Q: What does r2SCAN+D3(BJ) give for Zr2SSe2Te (P3m1)?
A: The formation energy is -1.51 eV/atom.

Q: What does PET-OMat-S (machine-learned potential) give for rhombohedral B₇P₃As₂Sb₂ (R3m)?
A: The formation energy is 0.04 eV/atom.

Task: estimate the GGA-PBEsol result for Ag2Hg4B2Se3S5 (P1).
Answer: formation energy -0.21 eV/atom

Q: What does PET-OMat-S (machine-learned potential) give for orthorhombic Ti-Nb-Pt-Al compound TiNbPtAl₃ (Amm2)?
A: The formation energy is -0.64 eV/atom.

Q: What does GGA-PBEsol give for orthorhombic Ti-Cu-Al compound TiCu₄Al (Cmmm)?
A: The formation energy is -0.22 eV/atom.

Task: estimate the MS2 result for rhombohedral TiNbC₂ (titanium niobium carbide) (R3̄m) (remark: doubtful: it includes the strain energy of another functional's geometry).
Answer: formation energy -0.78 eV/atom

Q: What does HSE give for tetragonal AgMg₂GaS₄ (silver magnesium gallium sulfide) (I4̄2m)?
A: The formation energy is -1.09 eV/atom.

Q: What does HSE give for SnGeSi4 (Cm) (remark: doubtful: it includes the strain energy of another functional's geometry)?
A: The formation energy is 0.07 eV/atom.

Q: What does optPBE-vdW give for orthorhombic La-Y-Pt-Cu compound LaYPtCu (Amm2)?
A: The formation energy is -0.78 eV/atom.

Q: What does HSE give for Ca2Ga3Ge (Cm)?
A: The formation energy is -0.48 eV/atom.

Q: What does GGA-PBEsol give for tetragonal MgZnSn₂As₄ (magnesium zinc tin arsenide) (I4̄)?
A: The formation energy is -0.20 eV/atom.

Q: What does SCAN+rVV10 give for tetragonal Li₂NaSeCl (I4mm)?
A: The formation energy is -1.57 eV/atom.

Task: estimate the vdW-DF2 result for tetragonal Ca-Pd-Zn compound CaPd₂Zn₂ (I4/mmm).
Answer: formation energy -0.65 eV/atom

Q: What does GGA-PBEsol give for tetragonal Ta-Ag compound Ta₂Ag (I4/mmm)?
A: The formation energy is 0.14 eV/atom.

Q: What does LDA give for rhombohedral Sc₅Al₂N₇ (scandium aluminum nitride) (R3̄m) (remark: doubtful: it includes the strain energy of another functional's geometry)?
A: The formation energy is -2.13 eV/atom.

Task: estimate the LDA result for TaMoCoPt (Pmmm).
Answer: formation energy -0.34 eV/atom

Task: estimate the LDA result for CdY2ScC (P4/mmm) (remark: doubtful: it includes the strain energy of another functional's geometry).
Answer: formation energy -0.41 eV/atom

Task: estimate the r²SCAN result for trigonal Al₆N₂PAs₃ (P3m1).
Answer: formation energy -0.59 eV/atom

Q: What does GGA-PBEsol give for rhombohedral TiV₅C₃ (titanium vanadium carbide) (R3)?
A: The formation energy is -0.55 eV/atom.

Q: What does r2SCAN+D3(BJ)-ATM+SOC give for cubic Sc-Ag-Zn compound ScAg₂Zn (Fm3̄m)?
A: The formation energy is -0.22 eV/atom.

Q: What does GGA-PBEsol give for LiScSSe (P3m1)?
A: The formation energy is -1.68 eV/atom.

Q: What does vdW-DF2 give for rhombohedral La₂Ir₃Ge (lanthanum iridium germanide) (R3̄m)?
A: The formation energy is -0.76 eV/atom.

Q: What does GGA-PBEsol give for trigonal Hg₂Zn₂SeTe₃ (P3m1)?
A: The formation energy is -0.27 eV/atom.

Q: What does GGA-PBEsol give for trigonal LiYTe₂ (lithium yttrium telluride) (P3̄m1)?
A: The formation energy is -1.32 eV/atom.

Task: estimate the SOGGA result for CsRbIn2O2 (Cm) (remark: doubtful: it includes the strain energy of another functional's geometry).
Answer: formation energy -1.06 eV/atom

Task: estimate the r2SCAN+SOC result for monoclinic Al-Rh compound Al₂Rh (C2/m).
Answer: formation energy -0.65 eV/atom

Task: estimate the HSE result for WIr (P4/mmm) (remark: doubtful: it includes the strain energy of another functional's geometry).
Answer: formation energy -0.34 eV/atom

Q: What does r2SCAN+D3(BJ) give for GaAl3N2As2 (Cm)?
A: The formation energy is -0.64 eV/atom.

Q: What does GGA-PBEsol give for monoclinic TaRbOI₂Br₂ (C2) (remark: doubtful: it includes the strain energy of another functional's geometry)?
A: The formation energy is -1.58 eV/atom.

Task: estimate the r2SCAN+D3(BJ) result for monoclinic Nb₃TaP₄O₄ (Cm) (remark: doubtful: it includes the strain energy of another functional's geometry).
Answer: formation energy -1.29 eV/atom

Q: What does GGA-PBEsol give for PdGe (P4/nmm)?
A: The formation energy is -0.46 eV/atom.

Q: What does r²SCAN give for orthorhombic V-Pd-Au compound VPd₂Au (Fmmm)?
A: The formation energy is -0.28 eV/atom.